Computed values

GFN1-xTB (tight binding) gives tetragonal ZnCu2Cl4 (P-42m) an elastic stiffness coefficient c44 of 12.42 GPa, a max. Γ phonon freq. (computed cell) of 256.7 cm⁻¹, a Poisson's ratio from the Hill-averaged bulk and shear moduli of 0.349, an isotropic aggregate V_P of 3.222 km/s, an aggregate shear-wave velocity V_S of 1.550 km/s and a θ_D from the mean sound velocity of 182.3 K.

GGA-PBEsol predicts that rhombohedral Lu2AsBi (R-3m) (+1.2% (0001) biaxial strain) has a lowest zone-centre optic mode frequency (negative when imaginary) of 86.05 cm⁻¹.

r²SCAN+SOC gives rhombohedral Cu3Ba2 (R-3m) a mean atomic volume of 28.7 Å³/atom.

MS0 predicts that orthorhombic PbAlLa2 (Amm2) has a calculated energy gap of 0.00 eV.

GFN1-xTB (tight binding) gives tetragonal Ga4P2AsSb (P-4m2) a mean atomic volume of 24.3 Å³/atom.

DD-r²SCANH predicts that rhombohedral InScN2 (R-3m) (+1.5% (0001) biaxial strain) has a calculated energy gap of 2.22 eV.

r2SCAN meta-GGA gives monoclinic ZnSiPSb (Cc) (-0.75% (001) biaxial strain) an energy relative to the unstrained structure of 0.927 meV/atom and an average in-plane stress (tensile positive) of -0.881 GPa.

r²SCAN+D3(BJ)-ATM gives monoclinic GaSc2N3 (C2/m) a mean atomic volume of 10.7 Å³/atom.

GGA-PBEsol gives tetragonal TiHf2Mg (P4/mmm) an E_f of 0.04 eV per atom.

r2SCAN meta-GGA gives monoclinic In3BP2Sb2 (Cm) an E_f of 0.04 eV per atom.

r²SCAN0 gives tetragonal WLiRbO4 (I-4) (-1.2% uniaxial deformation along [001]) a calculated energy gap of 7.61 eV.

vdW-DF-cx predicts that InBNP (P3m1) has a mean atomic volume of 13.8 Å³/atom.